rhombohedral Eu2NBr in R-3m, No. 166; r²SCAN; formation energy -1.61 eV per atom
ScNi3 in P63/mmc; r²SCAN; formation energy -0.35 eV per atom
Au2ZrSn in Fm-3m; r²SCAN; formation energy -0.35 eV per atom
tetragonal Pb2Al10Mn7 in P4/nmm, No. 129; r²SCAN; formation energy -0.23 eV per atom
tetragonal Pd2CsSi2 in I4/mmm, No. 139; r²SCAN+rVV10; formation energy -0.33 eV per atom
tetragonal IrLaSi in I4_1md, No. 109; r²SCAN; formation energy -1.03 eV per atom
CsCl-type MgRh in Pm-3m; r²SCAN; formation energy -0.48 eV per atom
tetragonal Pd2SrGe2 in I4/mmm, No. 139; r²SCAN+rVV10; formation energy -0.74 eV per atom